Computed values

- orthorhombic BeTlCl3 (space group Pnma, orthorhombic): r2SCAN meta-GGA theoretical density 4.18 g/cm³, energy above the convex hull of competing phases 58 meV/atom, cohesive energy (E_coh) 3.40 eV atom⁻¹
- NaAlTe2 (space group P-4m2): r2SCAN meta-GGA theoretical density 3.71 g/cm³, energy above the convex hull of competing phases 57 meV/atom, cohesive energy (E_coh) 3.08 eV atom⁻¹
- rhombohedral Zr2CO2 (space group R-3m, rhombohedral): r²SCAN+rVV10 theoretical density 5.53 g/cm³, cohesive energy (E_coh) 7.54 eV atom⁻¹
- KClF4 (space group I4/mcm): r²SCAN+rVV10 theoretical density 2.58 g/cm³, energy above the convex hull of competing phases -95 meV/atom, cohesive energy (E_coh) 2.56 eV atom⁻¹
- tetragonal PdCs2I4 (space group I4/mmm, tetragonal): r2SCAN meta-GGA theoretical density 4.01 g/cm³, energy above the convex hull of competing phases -6 meV/atom, cohesive energy (E_coh) 2.65 eV atom⁻¹
- orthorhombic NbInO4 (space group Pnc2, orthorhombic): r²SCAN+U theoretical density 6.19 g/cm³, energy above the convex hull of competing phases 24 meV/atom
- rhombohedral H3PO4 (space group R3, rhombohedral): r2SCAN meta-GGA theoretical density 1.86 g/cm³, energy above the convex hull of competing phases 9 meV/atom, cohesive energy (E_coh) 4.32 eV atom⁻¹; vs experimental value: H3PO4 (P21/c): cohesive energy = 3243.3 kJ/mol (enthalpy of atomisation at 298 K); H3PO4 (phase not stated): density = 2.021 g/cm³ (195 K, gas volumetry)
- hexagonal Ce2O3: r2SCAN meta-GGA theoretical density 6.93 g/cm³, energy above the convex hull of competing phases 25 meV/atom, cohesive energy (E_coh) 6.92 eV atom⁻¹; vs experimental value: density = 6.86 g/cm³ (293 K)
- ErIrSi3 (space group I4mm): GGA-PBE theoretical density 8.63 g/cm³, energy above the convex hull of competing phases 2 meV/atom, electronic density of states at the Fermi level N(E_F) 0.26 per eV per atom
- tetragonal ReKCl6 (space group P4_2/m, tetragonal): GGA-PBE theoretical density 2.98 g/cm³, energy above the convex hull of competing phases 27 meV/atom, cohesive energy (E_coh) 3.15 eV atom⁻¹, electronic density of states at the Fermi level N(E_F) 0.74 per eV per atom
- trigonal PtNa2I6 (space group P-31m, trigonal): r²SCAN+rVV10 theoretical density 5.35 g/cm³, energy above the convex hull of competing phases 131 meV/atom, cohesive energy (E_coh) 2.52 eV atom⁻¹
- KAs4O6F (space group C2/m): r²SCAN+rVV10 theoretical density 3.92 g/cm³, cohesive energy (E_coh) 4.14 eV atom⁻¹
- RbSbF6 (space group R-3): r²SCAN+rVV10 theoretical density 4.35 g/cm³, energy above the convex hull of competing phases -271 meV/atom, cohesive energy (E_coh) 3.95 eV atom⁻¹
- tetragonal RuNdSi3 (space group I4mm, tetragonal): GGA-PBE theoretical density 6.14 g/cm³, energy above the convex hull of competing phases -6 meV/atom, electronic density of states at the Fermi level N(E_F) 0.36 per eV per atom
- monoclinic MnCa2SbO6 (space group P2_1/c, monoclinic): GGA-PBE theoretical density 4.90 g/cm³, cohesive energy (E_coh) 5.08 eV atom⁻¹, electronic density of states at the Fermi level N(E_F) 0.16 per eV per atom
- tetragonal MoThBa2O6 (space group I4/m, tetragonal): r2SCAN meta-GGA theoretical density 7.31 g/cm³, energy above the convex hull of competing phases 73 meV/atom, cohesive energy (E_coh) 6.34 eV atom⁻¹